Computed values

Within HSE06 ΔSCF on r²SCAN+rVV10 geometries, an N atom (in C7H11HfN; bonded to 2 C and Hf; accepting an H bond from O) of the adsorbed product of the step O-H* + O-Hf(C5H5)(NMe2)2* → (O)2Hf(C5H5)(NMe2)* + HNMe2 (earlier: HfCp(NMe2)3 binds at O-H and loses NMe2 as HNMe2) on amorphous SiO2 surface with OH at an areal density of 4.1 nm⁻² (coverage 0.69 × 10¹⁴ cm⁻²) (remark: not checked against measurements; one small patch, and a learned potential made the glass; the surface is metastable, as it has a lower form; the product may have lower forms) is found to have a N 1s binding energy shift vs. N bound to 2 C and Hf in HfCp(NMe2)3 vapor of 0.96 eV.
C on N's site next to P on Si's site in β-Si3N4 in P63/m (charge 0, on the N site with 3 Si at 1.73 to 1.74 Å, atom: N with 1 P at 1.69 Å and 2 Si at 1.76 to 1.78 Å, 1.7 Å from the defect) was studied in HSE06 ΔSCF on r²SCAN geometries (remark: such values missed their lab check), where its N 1s core-level shift relative to the same site in the perfect crystal equals 0.65 eV and its N 1s core-level shift with respect to the site-averaged pristine bulk value equals 0.75 eV.
An N atom (in C10H24MoN3; bonded to C and Mo; one of 2 alike) of the adsorbed product of the step Si-H* + Mo(NtBu)2(NMe2)2 → Si-Mo(NtBu)2(NMe2)* + HNMe2 on 2×1-reconstructed Si(100) slab with both atoms of every dimer singly H-terminated (coverage 0.85 × 10¹⁴ cm⁻²) was studied in PBEsol ΔSCF on r²SCAN+rVV10 geometries (remark: not checked against measurements; the product may have lower forms), where its core-level N 1s binding-energy shift (relative to N bonded to C and Mo in gaseous Mo(NtBu)2(NMe2)2) equals -0.24 eV.